TiMo2Te6 (C2/m)
functional: r2SCAN+rVV10
unscreened intraband plasma energy: 1.87 eV
minimum unscreened ħω_p over polarizations: 1.26 eV
lowest plasmon energy: 18.41 eV
solar absorptivity of the opaque material: 59 %
T$_{vis}$ of a 10 nm film: 34 %
hyperbolic spectral bandwidth Δ(ħω): 0.00 eV

YNiP2 (I-4m2)
functional: DFT (r2SCAN)
unscreened intraband plasma energy: 4.48 eV
minimum unscreened ħω_p over polarizations: 4.43 eV
lowest plasmon energy: 18.14 eV
solar absorptivity of the opaque material: 51 %
T$_{vis}$ of a 10 nm film: 29 %
hyperbolic spectral bandwidth Δ(ħω): 0.00 eV

Nb$_{12}$PtAl$_3$ (Pmmm, no. 47)
functional: DFT (r2SCAN)
unscreened intraband plasma energy: 2.91 eV
minimum unscreened ħω_p over polarizations: 2.54 eV
lowest plasmon energy: 19.59 eV
plasmonic quality factor −ε$_1$/ε$_2$ at 633 nm: 0.22
solar absorptivity of the opaque material: 34 %
T$_{vis}$ of a 10 nm film: 16 %

Y4AuC2Sb (P-6m2)
functional: DFT (r2SCAN)
unscreened intraband plasma energy: 3.40 eV
minimum unscreened ħω_p over polarizations: 1.05 eV
lowest plasmon energy: 13.08 eV
solar absorptivity of the opaque material: 50 %
T$_{vis}$ of a 10 nm film: 25 %
hyperbolic spectral bandwidth Δ(ħω): 0.28 eV

La$_5$IrS$_4$ (I4/mmm, no. 139)
functional: r2SCAN+rVV10
unscreened intraband plasma energy: 3.31 eV
minimum unscreened ħω_p over polarizations: 2.63 eV
lowest plasmon energy: 11.64 eV
solar absorptivity of the opaque material: 52 %
T$_{vis}$ of a 10 nm film: 63 %
hyperbolic spectral bandwidth Δ(ħω): 0.00 eV

YAg$_2$Zn$_2$ (I4/mmm, no. 139)
functional: DFT (r2SCAN)
unscreened intraband plasma energy: 6.25 eV
lowest plasmon energy: 10.41 eV
plasmonic quality factor −ε$_1$/ε$_2$ at 633 nm: 2.0
solar absorptivity of the opaque material: 24 %
T$_{vis}$ of a 10 nm film: 47 %
hyperbolic spectral bandwidth Δ(ħω): 0.00 eV

Y3Cu2Ga3 (Cmcm)
functional: DFT (r2SCAN)
unscreened intraband plasma energy: 3.13 eV
minimum unscreened ħω_p over polarizations: 2.40 eV
lowest plasmon energy: 13.71 eV
plasmonic quality factor −ε$_1$/ε$_2$ at 633 nm: 0.26
solar absorptivity of the opaque material: 44 %
T$_{vis}$ of a 10 nm film: 37 %

Zr8C5 (R-3m)
functional: DFT (r2SCAN)
unscreened intraband plasma energy: 2.16 eV
minimum unscreened ħω_p over polarizations: 2.00 eV
lowest plasmon energy: 16.64 eV
solar absorptivity of the opaque material: 51 %
T$_{vis}$ of a 10 nm film: 37 %
hyperbolic spectral bandwidth Δ(ħω): 0.00 eV

MgNiP (P$\bar{6}$2m, no. 189)
functional: DFT (r2SCAN)
unscreened intraband plasma energy: 3.91 eV
minimum unscreened ħω_p over polarizations: 3.02 eV
lowest plasmon energy: 1.80 eV
extent of the optically clear region above the plasmon energy: 0.00 eV
solar absorptivity of the opaque material: 53 %
T$_{vis}$ of a 10 nm film: 36 %

Ag$_3$Au$_4$In$_2$ (C2/m, no. 12)
functional: DFT (r2SCAN)
unscreened intraband plasma energy: 7.96 eV
minimum unscreened ħω_p over polarizations: 7.56 eV
plasmonic quality factor −ε$_1$/ε$_2$ at 633 nm: 1.7
solar absorptivity of the opaque material: 19 %
T$_{vis}$ of a 10 nm film: 34 %
hyperbolic spectral bandwidth Δ(ħω): 0.00 eV

MgRhAuIn (P4mm, no. 99)
functional: DFT (r2SCAN)
unscreened intraband plasma energy: 5.91 eV
minimum unscreened ħω_p over polarizations: 5.55 eV
lowest plasmon energy: 13.00 eV
plasmonic quality factor −ε$_1$/ε$_2$ at 633 nm: 0.91
solar absorptivity of the opaque material: 33 %
T$_{vis}$ of a 10 nm film: 39 %

Sc2MgPt4Zn (R-3m)
functional: DFT (r2SCAN)
unscreened intraband plasma energy: 6.89 eV
lowest plasmon energy: 11.93 eV
plasmonic quality factor −ε$_1$/ε$_2$ at 633 nm: 1.9
solar absorptivity of the opaque material: 27 %
T$_{vis}$ of a 10 nm film: 54 %
hyperbolic spectral bandwidth Δ(ħω): 0.00 eV

CuNb$_2$S$_6$ (C2/m, no. 12)
functional: r2SCAN+rVV10
unscreened intraband plasma energy: 1.86 eV
minimum unscreened ħω_p over polarizations: 0.91 eV
lowest plasmon energy: 9.47 eV
solar absorptivity of the opaque material: 65 %
T$_{vis}$ of a 10 nm film: 38 %
hyperbolic spectral bandwidth Δ(ħω): 0.06 eV

RuPdZnAl (F$\bar{4}$3m, no. 216)
functional: DFT (r2SCAN)
unscreened intraband plasma energy: 5.71 eV
lowest plasmon energy: 19.66 eV
plasmonic quality factor −ε$_1$/ε$_2$ at 633 nm: 0.00
solar absorptivity of the opaque material: 43 %
T$_{vis}$ of a 10 nm film: 28 %
mean interband ε″ (800–2500 nm): 18

TiAgAl (Cmcm, no. 63)
functional: DFT (r2SCAN)
unscreened intraband plasma energy: 3.49 eV
minimum unscreened ħω_p over polarizations: 2.01 eV
lowest plasmon energy: 13.27 eV
solar absorptivity of the opaque material: 43 %
T$_{vis}$ of a 10 nm film: 19 %
hyperbolic spectral bandwidth Δ(ħω): 0.00 eV

YCu$_3$Pd$_4$O$_{12}$ (Im$\bar{3}$, no. 204)
functional: r2SCAN+U
unscreened intraband plasma energy: 2.13 eV
lowest plasmon energy: 0.65 eV
extent of the optically clear region above the plasmon energy: 0.00 eV
solar absorptivity of the opaque material: 63 %
T$_{vis}$ of a 10 nm film: 34 %
mean interband ε″ (800–2500 nm): 3.9